DFT results

Formula & Space group & Case & Method & Result \\
\hline
Al4N3P & Cm & - & PET-MAD-S 1.6+D3(BJ) (machine-learned potential) & shear modulus (VRH average) 96.15 GPa; polycrystalline Young's modulus (Hill) 240.4 GPa; ν_H 0.250; estimated Vickers hardness (empirical correlation) 14.52 GPa; aggregate compressional wave velocity V_P 9.739 km/s; polycrystalline transverse sound velocity 5.624 km/s \\
Zr₂Co₂Ag & Immm & -1.5% biaxial strain parallel to (001) & AM05 & average DOS within approximately ±0.2 eV of the Fermi level 0.936 states/eV per atom; largest local spin magnetic moment μ_spin 0.000 μ_B \\